First-principles data

| Formula | Space group | System | Functional | Remark | Result |
|---|---|---|---|---|---|
| O3SrTe | #14 | - | hybrid DFT (HSE06) | - | computed band gap 4.99 eV |
| MgO6Ta2 | #136 | - | SCAN+rVV10 | - | mean electron mass 1.51 electron masses |
| ScBiO4 | Cmmm | - | DFT-LDA | - | computed smallest direct gap 0.328 eV |
| ordered Cd0.75Hg0.25Se0.25S0.75 | #1 | - | MACE-MPA-0 (machine-learned potential) | - | volume 27.4 Å³ per atom |
| C2TiZr2 | #71 | at the lattice parameters of HfZr2C2 | DFT (r2SCAN) | - | elastic Debye temperature 540.3 K |
| fluorite-type NiSi2 | - | (001) biaxial strain, ε = +0.75% | DFT (r2SCAN) | without LO-TO splitting | top optical phonon 345 cm⁻¹ |
| CSe2 | #136 | - | rev-vdW-DF2 | doubtful | mean electron mass 1.02 electron masses |
| CdCu2GeS2Te2 | #42 | +1.5% [001] uniaxial strain, lateral dimensions fixed | hybrid DFT (HSE06) | - | mean distance to the nearest neighbour 2.426 Å; shortest distance from Cd to its first shell of neighbours 2.651 Å; longest distance from Cd to its first shell of neighbours 2.793 Å |
| Co5Ir | #123 | (001) biaxial strain, ε = -0.5% | PBEsol+SOC | - | density of states within about 0.2 eV of the Fermi level 1.303 states/eV per atom; largest spin moment on one atom 1.653 μB; largest orbital moment on one atom, in size 0.066 μB |
| AgO2Sc | #194 | - | mBJ | - | mean electron mass 0.67 electron masses |
| HgSSnTe | #160 | - | DFT (r2SCAN) | - | energy of formation -0.20 eV per atom |
| HfPd8 | I4/mmm | - | DFT (PBEsol) | - | volume 15.0 Å³ per atom |
| CO2-III | Cmce | +2.4% uniaxial strain along [100], other dimensions held | GLLB-SC | - | computed band gap 11.35 eV |
| CsHI2 | #140 | - | hybrid DFT (HSE06) | - | energy of formation -0.94 eV per atom |
| layered perovskite O4RuSr2 | #139 | - | OFR2 | - | energy of formation -2.24 eV per atom |
| Ag6Cu2Zn | #69 | - | DFT (r2SCAN) | - | energy of formation 0.04 eV per atom |